Fm-3m ZrN(100) on F-43m BeSe(100) / r2SCAN+rVV10 with HSE06 band edges (remark: this method failed a lab check: a barrier's change between two metals on one substrate) / electron barrier: 1.29 eV / hole barrier: 2.04 eV
6H-SiC(000-1) covered by CoSn2 / r2SCAN with HSE06 band edges (remark: this method failed its lab check) / electron barrier: 1.40 eV / hole barrier: 1.51 eV
Cu3Au(111) on a Si3N4(10−10) (β-silicon nitride structure) substrate / r2SCAN+rVV10 with HSE06 band edges / electron barrier: 3.48 eV
W(110) [Im-3m]/GaP(110) [F-43m] Schottky contact / r2SCAN+rVV10 with HSE06 band edges (remark: this method failed a lab check: a barrier's change between two metals on one substrate) / electron barrier: 0.86 eV / hole barrier: 1.35 eV
AlP(001) covered by PtSi / r2SCAN with HSE06 band edges (remark: this method failed a lab check: a barrier's change between two contacts on one III–V crystal; this method failed a lab check: a barrier's change between two nitrides or other such compounds on Si or Ge) / electron barrier: 0.93 eV / hole barrier: 1.33 eV
Sb(01-15) [R-3m]/ZnPtF6(12-32) [R-3] Schottky contact / r2SCAN+rVV10 with HSE06 band edges (remark: this method failed a lab check: a barrier's change between two metals on one substrate) / electron barrier: 0.62 eV / hole barrier: 3.64 eV
c-BN(110) covered by ScAs / r2SCAN with HSE06 band edges (remark: this method failed its lab check) / electron barrier: 2.76 eV / hole barrier: 3.02 eV
F-terminated diamond(100) covered by WRh3 / r2SCAN with HSE06 band edges (remark: this method failed its lab check) / electron barrier: 1.32 eV / hole barrier: 3.98 eV
InGaP2(110) covered by LaSe / r2SCAN with HSE06 band edges (remark: this method failed its lab check) / electron barrier: 1.07 eV / hole barrier: 0.67 eV
Ge(111) covered by BeCu / r2SCAN with HSE06 band edges (remark: this method failed its lab check) / electron barrier: 0.65 eV / hole barrier: 0.01 eV
Si(110) covered by Pt2Si, with segregated Al / r2SCAN with HSE06 band edges (remark: this method failed its lab check) / electron barrier: 0.70 eV / hole barrier: 0.42 eV
InAs(110) covered by Ru2Si / r2SCAN with HSE06 band edges (remark: this method failed a lab check: a barrier's change between two contacts on one III–V crystal; this method failed a lab check: a barrier's change between two nitrides or other such compounds on Si or Ge) / electron barrier: -0.64 eV / hole barrier: 0.89 eV